## C10H3Br2Cl2IN2 in P1, no. 1, under 2 GPa
LDA results
calculated electronic band gap: 2.82 eV

## Co2Se (cobalt selenide) in Cmcm, no. 63
SCAN+rVV10 results
calculated electronic band gap: 0.00 eV

## BaIrGe (barium iridium germanide) in P4/nmm, no. 129
HSEsol results
calculated electronic band gap: 0.00 eV

## Sc2PSe in Pmmn, no. 59, biaxial ε_∥ = -0.75%, (001) plane
HSE12 results
calculated electronic band gap: 0.00 eV

## Nb-V-Pt compound Nb2VPt in P4_2/mmc, no. 131, AFM, alternating (100) planes
HSEsol results
calculated electronic band gap: 0.00 eV

## CaCuO2 in P4/mmm, +1.8% shear strain between [001] and [100]
BLYP results
calculated electronic band gap: 0.00 eV
experimental value: unstrained CaCuO2 (P4/mmm): band gap 1.5 eV

## KYFeCl6 (potassium yttrium iron chloride) in P312, no. 149
HSE results
remark: doubtful: the run may have ended in a false, metastable or unconverged electronic or spin state
calculated electronic band gap: 1.21 eV

## Ca2ZnNSb in P2_1/m, no. 11, biaxial ε_∥ = -0.5%, (100) plane
HSE results
calculated electronic band gap: 0.83 eV

## GaB3N3P in Amm2, no. 38
r²SCAN results
calculated electronic band gap: 0.00 eV

## GeIn2Te4 in I-4, no. 82
GGA-PBEsol results
calculated electronic band gap: 0.33 eV

## Sc-Cr compound ScCr5 in C2/m, no. 12
GGA-PBEsol results
calculated electronic band gap: 0.00 eV

## Na2Lu2SbCl5 in I4/mmm, no. 139, under 1 GPa
HSE06+D3(BJ) results
calculated electronic band gap: 0.88 eV

## Ti2Sn3S5Se5 in Cm, no. 8, +4.5% biaxial strain parallel to (001), zero out-of-plane strain
LDA results
remark: doubtful: the gap is so narrow that the bands may be crossed or inverted
calculated electronic band gap: 0.14 eV

## Al7P2As3Bi2 in R3m, no. 160
HSE results
calculated electronic band gap: 0.28 eV

## Ti3Se (titanium selenide) in Cmcm, no. 63
GGA-PBEsol results
calculated electronic band gap: 0.00 eV

## Cd-Lu-Ga compound Cd3Lu4Ga in P4/mmm, no. 123
GGA-PBEsol results
calculated electronic band gap: 0.00 eV

## h-ZrRuAs
r²SCAN results
calculated electronic band gap: 0.00 eV
experimental value: band gap 0 eV (Fe2P type, a metal, no gap)

## Np-Pt compound NpPt2 in Fd-3m, no. 227
HSE results
calculated electronic band gap: 0.00 eV

## Si2C3 in Imm2, at 3 GPa
rev-vdW-DF2 results
calculated electronic band gap: 0.00 eV

## Zr-W compound Zr8W in I4/mmm, no. 139
HSEsol results
calculated electronic band gap: 0.00 eV

## C4Cl6 in C2/m, no. 12, under 1.5 GPa
LDA results
calculated electronic band gap: 3.79 eV

## Sn4S5Te3 in P3m1, no. 156
LDA results
calculated electronic band gap: 0.00 eV

## trippkeite (copper(II) metaarsenite), +1.5% biaxial strain parallel to (110), zero out-of-plane strain
r²SCAN+D3(BJ) results
calculated electronic band gap: 1.57 eV

## Ag-Au compound Ag5Au2 in C2/m, no. 12, biaxial ε_∥ = +2%, (100) plane
SCAN+rVV10 results
calculated electronic band gap: 0.00 eV